Task: estimate the LDA result for an antiparallel bilayer of PtSe2 sliding from AbC AcB to AbC BaC stacking (sites lettered from the bottom, anions in capitals) (remark: not checked against measurements; the LDA lacks long-range dispersion).
Answer: energy per unit area required to separate the layers 17.14 meV Å⁻²

Q: What does LDA give for a 5-layer stack of WSe2 in AbA BcB CbC BcB AbA stacking (anion positions in capital letters, lowest atomic plane first) (remark: not checked against measurements; the LDA lacks long-range dispersion)?
A: The interlayer adhesion energy per interface is 12.94 meV Å⁻².